First-principles data

Within r2SCAN+rVV10, Ba2Pd2GaAl (Ibam, orthorhombic) is found to have an average net Bader charge per Ba atom of 1.04 e, an average net Bader charge per Pd atom of -1.88 e, an average net Bader charge per Ga atom of 0.18 e and an average net Bader charge per Al atom of 1.50 e.
BaCa2CdS4 (Cmcm, orthorhombic) was studied in r2SCAN+rVV10, where its average net Bader charge per Ba atom equals 1.50 e, its average net Bader charge per Ca atom equals 1.53 e, its average net Bader charge per Cd atom equals 0.81 e and its average net Bader charge per S atom equals -1.34 e.
Within DFT (r2SCAN), Ag5Zn2Ga12 (C2/m, monoclinic) is found to have an average net Bader charge per Ag atom of -0.39 e, an average net Bader charge per Zn atom of 0.16 e and an average net Bader charge per Ga atom of 0.14 e.
Within DFT (r2SCAN), Zr2PdPtCu2In2 (P-4m2, tetragonal) is found to have an average net Bader charge per Zr atom of 1.63 e, an average net Bader charge per Pd atom of -1.19 e, an average net Bader charge per Pt atom of -1.63 e, an average net Bader charge per Cu atom of -0.44 e and an average net Bader charge per In atom of 0.23 e.